HSE06 gives a missing O atom near the interface of noncrystalline SiO$_{2}$ with the β-Ga$_{2}$O$_{3}$($\bar{2}$01) surface (1.2 Å into the β-Ga2O3 from interface 2, at a site bonded to 3 Ga + 1 Si) (remark: one site in one model; shallow levels aren't counted) a stable charge with the Fermi level at the VBM of β-Ga2O3 of 2 e and a stable charge with the Fermi level at the CBM of β-Ga2O3 of 0.00 e.
HSE06 gives an interfacial O-vacancy–NH complex at the amorphous Al$_{2}$O$_{3}$/β-Ga$_{2}$O$_{3}$($\bar{2}$01) interface (at a depth of 1.1 Å inside the β-Ga$_{2}$O$_{3}$, measured from interface 1) (remark: one site in one model; shallow levels aren't counted; the passivant doesn't stay bonded at the defect; includes a wider rearrangement of the stack) a stable charge with the Fermi level at the VBM of β-Ga2O3 of 2 e and a stable charge with the Fermi level at the CBM of β-Ga2O3 of 0.00 e.